First-principles data

Calculations on Al₂Ge₂O₇ (Fdd2, orthorhombic) with HSE06 with spin-orbit coupling where it matters, at 300 K yield an n-type DOS effective mass md* at the HSE06 level of 0.39 m0.

With HSE06 with spin-orbit coupling where it matters, at 300 K, we obtain for Ca3MgCdO5 (P3m1) an n-type DOS effective mass md* at the HSE06 level of 0.51 m0.

Calculations on LuAuO₂ (P6₃/mmc, hexagonal) with HSE06 with spin-orbit coupling where it matters, at 300 K yield an n-type DOS effective mass md* at the HSE06 level of 1.04 m0.

With HSE06 with spin-orbit coupling where it matters, at 300 K, we obtain for CaGaAl₃O₇ (C2, monoclinic) (carriers: electrons) an n-type DOS effective mass md* at the HSE06 level of 0.43 m0.